Compound, Space group, System, Method, Remark, Result
the gas-phase reaction cyclo[C(CH(CH3)2)CH2CH2CH(CH3)CH2CH] → cyclo[C(CH(CH3)2)CHCH2CH(CH3)CHCH] + H2, -, -, transition-state theory on PBE0-D3(BJ) with Lindemann falloff, the same calculation in ωB97M-V missed its lab check on main-group rates, log₁₀ of the unimolecular rate constant k_uni (s⁻¹) at 300 °C in 100 Pa of N2 -9.8
Si-substituted wurtzite Al0.75Sc0.25N (cation-site fraction 6.25%) with compensating cation vacancies (cation-site fraction 2.08%), -, "(0001) film, -2% epitaxial strain, one Al32Sc12Si3N48 SQS supercell", r²SCAN+rVV10, the same calculation in HSE06 missed its lab check, calculated band gap (counting any defect levels) 3.12 eV
α-cristobalite SiO2(101) surface with 4.9 single silanols/nm², -, "etch step (*O)3TiF + HCl(g) → (*O)2TiClF···*OH (HCl adding across the Ti-O back bond; Ti in place of the reacting Si atom), periodic slab with a lateral area of 1.63 nm²", HSE06-D3(BJ)//r²SCAN+rVV10 with a CCSD(T) cluster correction, not checked against measurements, adsorption energy ΔE_ads of the unreacted species (more negative = more strongly bound) -0.48 eV; energy change on forming the product from the separated reactants -0.29 eV
gas-phase dissociation Ga(hfac) → Ga + hfac, -, hfac: hexafluoroacetylacetonato, r²SCAN-D4//ωB97X-D3(BJ), not checked against measurements, bond dissociation energy at 0 K 4.61 eV
α-aluminum(III) oxide, "R-3c, no. 167", "defect pair of N on the O site and C on the Al site, charge -2, C1 symmetry, local vibrational mode: the only one, mainly a stretch of C-N", r2SCAN, "its lab check passed, but had no case like this", harmonic ¹⁴N → ¹⁵N isotope shift for the defect N atom -29.7 cm-1; ¹²C→¹³C isotope shift of the harmonic frequency for the defect's C atom -34.1 cm-1
gaseous SnCl2(NH2)2, -, name: diamidodichlorotin, CCSD(T)//ωB97X-D3(BJ), not checked against measurements, VIE 10.42 eV; IE_ad 9.35 eV; EA_vert 0.22 eV; adiabatic electron affinity 1.51 eV; E(neutral) − E(anion) at the anion's equilibrium geometry 2.97 eV
gas-phase reaction PMe2Br → PMe2 + Br, -, -, CCSD(T)//PBE0-D3(BJ), -, bond dissociation enthalpy at 298 K 290.1 kJ mol⁻¹
Al3Ti, I4/mmm, "free-standing 0.46 nm diameter [100] nanowire, D022 structure, 4 atoms per repeat, as Al3Ti", r2SCAN, "magnetic here, unlike the bulk, perhaps spuriously; functionals differ widely on its moments; another spin state competes", largest local magnetic moment on any atom 1.13 Bohr magnetons; minimum atomic magnetic moment m_min (negative when opposite to the largest moment) -0.10 Bohr magnetons; net total of the atom-resolved magnetic moments (4-atom cell) 1.03 Bohr magnetons
CH3 adsorbed on Si-terminated TiSi(210) (axes b < c < a), -, -, optB88-vdW//rev-vdW-DF2, the same calculation in rev-vdW-DF2 missed its lab check on binding energies, adsorption free energy in the harmonic approximation at 200 °C and 10 Pa -0.70 eV; adsorption free energy in the harmonic approximation at 300 °C and 10 Pa -0.45 eV; adsorption free energy in the harmonic approximation at 400 °C and 10 Pa -0.20 eV
Si(001)(2×1)-H, -, "band of the bend of GeH bonded to Ge and two Si (4 modes per cell) at the reacting site after the step H* + H* → H2(g) (with one atom from each of two neighbouring top atoms that aren't dimerised (GeH-H and GeH-H); each site atom also has an outer H), lateral cell size 2.4 nm²", PBEsol, the product may have lower forms, intensity-weighted mean harmonic frequency 543 cm-1
InGaZnO4 quenched into the amorphous state at 270 K ps⁻¹, -, "Ga atom (bonded to 4 O; 3.79 Å from the defect) at an O vacancy holding one H (charge -1; as H on metal; the missing O was bonded to 2 In, 1 Ga and 1 Zn; nearest metals In at 1.9 Å, Ga at 1.9 Å, Zn at 2.0 Å, In at 2.7 Å and Ga at 3.6 Å)", r2SCAN, "such values missed their lab check; a learned potential made the glass; it may ionize in a larger cell; metals trap two of the electrons, and in HSE06 such forms are almost never as stable as charge +1", nuclear quadrupole coupling constant C_Q of ⁷¹Ga -16.0 MHz; quadrupole asymmetry parameter η 0.70
bare Cu(111), -, "reaction TiBr4 → TiBr3* + Br*, 0.88 nm² cell, gas at 10 Pa", transition-state theory on r²SCAN+rVV10, "this method missed its lab check on sticking probabilities; a lower path may exist; a structure isn't fully relaxed; the product can fall back, so it assumes a further step that takes 1 s", "log10 of net reaction events per site per second at 150 °C, disregarding competing reactions 0.7; log10 of net reaction events per site per second at 250 °C, disregarding competing reactions 0.7; log10 of net reaction events per site per second at 350 °C, disregarding competing reactions 0.7; log10 of net reaction events per site per second at 450 °C, disregarding competing reactions 0.4"